{"compound": "CdZn4S3Te2", "space_group": "Imm2", "system": "(1 0 0)-oriented surface, 8.1 Å thick layer", "method": "optPBE-vdW", "electron affinity χ [eV]": 4.07}
{"compound": "D024 TiPd3", "space_group": "P63/mmc", "system": "Nb at the Ti position (Nb_Ti) (site 1 of 2), 1 in every 12 substituted", "method": "DFT-HSE06", "remark": "doubtful: it includes the strain energy of another functional's geometry", "substitution energy E_sub [eV]": 1.12}
{"compound": "CsCl-type FeAl", "system": "Mn at the Al position (Mn_Al), 1 in every 16 substituted", "method": "EV93", "electronic density of states near the Fermi level (within about 0.4 eV) [states/eV per atom]": 1.102, "spin polarization around the Fermi energy [%]": -57.34, "net spin magnetic moment per cell [μB]": 12.62, "maximum local spin moment [μB]": 1.979}
{"compound": "La2Cu4Zn3In", "space_group": "P-4m2", "system": "neutral vacancy on the Cu sublattice (V_Cu) (site 2 of 3), relative to the pure elements, supercell of 30 atoms", "method": "WC", "remark": "doubtful: it includes the strain energy of another functional's geometry", "energy of formation [eV]": 0.66}
{"compound": "Pd3In", "space_group": "Pm-3m", "system": "Sc at the Pd position (Sc_Pd), 1 in every 24 substituted", "method": "DFT-PBEsol", "electronic density of states near the Fermi level (within about 0.4 eV) [states/eV per atom]": 0.560}
{"compound": "SrZn5", "space_group": "P6/mmm", "system": "In at the Zn position (In_Zn) (6-fold site), 1 in every 30 substituted", "method": "DFT-HSE06", "electronic density of states near the Fermi level (within about 0.4 eV) [states/eV per atom]": 0.318}
{"compound": "Ta5Sb4", "space_group": "I4/m", "system": "neutral vacancy on the Ta sublattice (V_Ta) (13-fold site), 27-atom simulation cell", "method": "DFT-PBEsol", "electronic density of states near the Fermi level (within about 0.4 eV) [states/eV per atom]": 0.475}
{"compound": "GdTe3", "space_group": "Cmcm", "system": "two-dimensional (2D) nanosheet, number of layers: 2", "method": "rVV10", "remark": "doubtful", "energy of cleavage [J m⁻²]": 0.55}
{"compound": "Cd2SPo", "space_group": "I-42d", "method": "HSEsol", "theoretical energy gap [eV]": 0.63}
{"compound": "SnSi6C4Ge3", "space_group": "Cm", "system": "neutral vacancy on the C sublattice (V_C) (site 1 of 4), 42-atom simulation cell", "method": "DFT-r2SCAN", "remark": "doubtful: a label or description may not fit the structure that was computed", "average displacement of first-nearest-neighbor atoms away from the defect site [Å]": -0.246}
{"compound": "Ti4CoBi2", "space_group": "C2/c", "method": "DFT (LDA)", "electronic density of states near the Fermi level (within about 0.4 eV) [states/eV per atom]": 1.020}
{"compound": "β-InSe", "space_group": "P63/mmc", "system": "W substituting for Se, 1 in 16", "method": "BEEF-vdW", "net spin magnetic moment per cell [μB]": 1.995, "maximum local spin moment [μB]": 1.363}